First-principles data

## GeSb2Se2Te2, sheet, +2% uniaxial strain in its plane, at right angles to a shortest lattice vector
HSE06@PBE results
remark: doubtful
CBM depth below vacuum: 3.99 eV

## NiClI, ultrathin sheet, biaxially strained in plane by +2.4%
rSCAN results
remark: doubtful
CBM depth below vacuum: 4.47 eV